DFT results

DFT-r2SCAN run on AcCoSn2 (Cmcm, No. 63) finished: mean atomic volume = 25.4 Å3/atom
DFT-r2SCAN run on Ti2Ni2Sn (Cmmm) finished: mean atomic volume = 15.3 Å3/atom